According to PBEsol, L10 CuAu has a mean density of states in a window of roughly ±0.2 eV centred on EF of 0.305 states/eV per atom, an average band velocity magnitude at EF of 10.80 10⁵ m/s, a Drude plasma energy ħω_p averaged over directions of 8.298 eV, an ab-plane unscreened plasma frequency of 8.239 eV, a c-axis unscreened plasma energy of 8.415 eV and a mean ρ0 × λ over crystal directions of 8.068 10⁻¹⁶ Ω m².

At the LDA level, L12 LuAl3 (Pm-3m) shows a mean density of states in a window of roughly ±0.2 eV centred on EF of 0.306 states/eV per atom and an average band velocity magnitude at EF of 7.720 10⁵ m/s.

At the SCC-DFTB (tight binding) level, fcc metallic silver ((001) in-plane biaxial strain of +1.5%, no out-of-plane cell relaxation) shows a mean density of states in a window of roughly ±0.2 eV centred on EF of 0.346 states/eV per atom, an average band velocity magnitude at EF of 11.50 10⁵ m/s, an E_strain of 5.286 meV/atom and a mean biaxial stress (tension positive) of 2.905 GPa.

According to r²SCAN, Heusler SnAg2Li (Fm-3m, #225) has a mean density of states in a window of roughly ±0.2 eV centred on EF of 0.231 states/eV per atom and an average band velocity magnitude at EF of 12.15 10⁵ m/s.

According to r²SCAN, NbHfCN (P3m1, #156) has a mean density of states in a window of roughly ±0.2 eV centred on EF of 0.149 states/eV per atom.

At the PBEsol level, CaF2-type Ga2Pt (4 GPa) shows a mean density of states in a window of roughly ±0.2 eV centred on EF of 0.362 states/eV per atom, an average band velocity magnitude at EF of 11.02 10⁵ m/s, a Drude plasma energy ħω_p averaged over directions of 8.426 eV and a mean ρ0 × λ over crystal directions of 7.946 10⁻¹⁶ Ω m².

According to rev-vdW-DF2, TiZr2C3 (P-3m1, #164) has a mean density of states in a window of roughly ±0.2 eV centred on EF of 0.153 states/eV per atom.

According to PBEsol, hexagonal tungsten monocarbide (biaxial ε∥ = +1%, (0001) plane) has a mean density of states in a window of roughly ±0.2 eV centred on EF of 0.154 states/eV per atom, an average band velocity magnitude at EF of 5.246 10⁵ m/s, a Drude plasma energy ħω_p averaged over directions of 3.330 eV, an ab-plane unscreened plasma frequency of 3.464 eV, a c-axis unscreened plasma energy of 3.045 eV and a mean ρ0 × λ over crystal directions of 24.24 10⁻¹⁶ Ω m².